DFT results

Within DFT-HSE06, the hafnium zirconium vanadium nitride Hf2Zr3VN6 (space group P-62m) is found to have a density of states within about 0.4 eV of the Fermi energy of 0.211 states/eV per atom, a spin polarization ratio near the Fermi energy of 8.45 % and a largest atomic spin magnetic moment of 1.631 μB.

Ag2B2SSe3 (space group C2) was studied in DFT (LDA), where its cell volume per atom equals 17.3 Å3/atom.

Within MACE-MPA-0 (machine-learned potential), PtSbTe (space group Pmn21) is found to have an enthalpy of formation of -0.43 eV atom⁻¹.

Within PET-MAD-S 1.6 (machine-learned potential), the magnesium strontium tungsten oxide Mg2SrWO6 (space group C2/m) is found to have a cell volume per atom of 13.2 Å3/atom.

Ga2TaAsO8 (space group Cmmm) was studied in DFT-r2SCAN, where its enthalpy of formation equals -2.10 eV atom⁻¹.

In4Al2As3Sb3 (space group P3m1) was studied in DFT-PBEsol, where its enthalpy of formation equals -0.13 eV atom⁻¹.

Sr4B2O6BrCl (space group P3m1) was studied in DFT-PBEsol, where its bulk modulus equals 57 GPa.

TiRu3C2N2 (space group I4/mmm) was studied in PET-MAD-S 1.6 (machine-learned potential), where its enthalpy of formation equals 0.15 eV atom⁻¹.

the barium magnesium tin selenide BaMgSnSe4 (space group P4/nbm) was studied in RS-DDH, where its calculated minimum direct energy gap equals 3.116 eV.

Within MS2, the iridium aluminum sulfide IrAlS (space group Pmn21) (on the lattice of IrGaS) is found to have a calculated bandgap of 0.60 eV.

the cadmium cobalt oxide CdCo3O4 (space group R-3m) was studied in PBEsol+U (remark: not the ground state), where its density of states within about 0.2 eV of the Fermi energy equals 0.664 states/eV per atom, its spin polarization ratio near the Fermi energy equals -99.91 % and its largest atomic spin magnetic moment equals 2.735 μB.

the vanadium molybdenum germanide VMoGe4 (space group Cmmm) was studied in DFT-r2SCAN, where its bulk resistivity at room temperature equals 21.5 μΩ·cm.